Simulation summary

formula, symmetry, theory, result
Al2Fe2IrRhZr2, P-4m2, r2SCAN meta-GGA, "electrons per atom (filled shells, Zr 4d) 3.1; band centre from the valence band top (filled shells, Zr 4d) -3.01 eV; electrons per atom (filled shells, Fe 3d) 7.0; band centre from the valence band top (filled shells, Fe 3d) -1.36 eV; electrons per atom (filled shells, Rh 4d) 8.3; band centre from the valence band top (filled shells, Rh 4d) -3.36 eV"
GeRb4SiTe6, P1, r2SCAN+rVV10, "electrons per atom (filled shells, Te 5s) 1.8; band centre from the valence band top (filled shells, Te 5s) -10.02 eV; electrons per atom (filled shells, Te 5p) 4.7; band centre from the valence band top (filled shells, Te 5p) -1.35 eV"
Al2CaS2Se2, Cccm, r2SCAN meta-GGA, "electrons per atom (filled shells, Al 3p) 1.6; electrons per atom (filled shells, Se 4p) 4.8; band centre from the valence band top (filled shells, Se 4p) -1.81 eV; electrons per atom (filled shells, S 3p) 4.9; band centre from the valence band top (filled shells, S 3p) -2.14 eV"
Cs3SbBr7, P4/mbm, r2SCAN+rVV10, "electrons per atom (filled shells, Cs 5p) 6.0; band centre from the valence band top (filled shells, Cs 5p) -7.40 eV; electrons per atom (filled shells, Sb 5s) 1.7; band centre from the valence band top (filled shells, Sb 5s) -8.95 eV; electrons per atom (filled shells, Sb 5p) 2.2; electrons per atom (filled shells, Br 4p) 5.5"
SrMgGe2O6, C2/c, r2SCAN meta-GGA, "electrons per atom (filled shells, Ge 4s) 0.5; band centre from the valence band top (filled shells, Ge 4s) -6.97 eV; electrons per atom (filled shells, Ge 4p) 1.0; band centre from the valence band top (filled shells, Ge 4p) -3.80 eV; electrons per atom (filled shells, O 2p) 5.2; band centre from the valence band top (filled shells, O 2p) -2.05 eV"
AsCoV6, Pm-3, r2SCAN meta-GGA, "electrons per atom (filled shells, As 4p) 3.8; band centre from the Fermi level (filled shells, As 4p) -5.09 eV"
LaYZn2Ga2, P-3m1, r2SCAN meta-GGA, "electrons per atom (filled shells, La 5d) 2.3; band centre from the Fermi level (filled shells, La 5d) -1.79 eV; electrons per atom (filled shells, La 4f) 0.1; band centre from the Fermi level (filled shells, La 4f) -1.43 eV; electrons per atom (filled shells, Y 4d) 2.3; band centre from the Fermi level (filled shells, Y 4d) -2.32 eV"
BaGeLi2Te4, I-42m, r2SCAN+rVV10, "electrons per atom (filled shells, Ba 5p) 6.0; band centre from the valence band top (filled shells, Ba 5p) -13.20 eV; electrons per atom (filled shells, Ge 4s) 1.4; band centre from the valence band top (filled shells, Ge 4s) -9.26 eV; electrons per atom (filled shells, Ge 4p) 2.5; electrons per atom (filled shells, Te 5s) 1.8"